crystal  symmetry  method  result
AuRuP2O8  No. 2  r²SCAN  effective mass of electrons at an angle of 4° to the crystallographic b axis 0.93 m_e; electron effective mass at 14° from [1−11] 12 m_e; electron effective mass at 20° from [10−1] 32 m_e
PaCrTl2S4  No. 10  r²SCAN  magnetic moment per atom 0.62 μB/atom
Rb3KTc2O8  P-3m1  r²SCAN  formation energy per atom -1.84 eV atom⁻¹
NbOI2Br  No. 5  r2SCAN+rVV10  cell volume per atom 29.8 Å^3/atom